First-principles data

AgPtCuAl (space group Pmmm, orthorhombic) | HSE (remark: doubtful: the cell and its end members may not have kept one structure) | mixing enthalpy with respect to P4/mmm Pt$_{2}$CuAl and P4/mmm Ag$_{2}$CuAl 16.39 meV/atom